DFT results

Task: estimate the r²SCAN+rVV10 with HSE06 band edges result for α-GaF3 (01-12)/monoclinic MgV2O6 (001).
Answer: valence-band edge of GaF3 above that of MgV2O6 -3.56 eV and conduction-band edge of GaF3 above that of MgV2O6 0.218 eV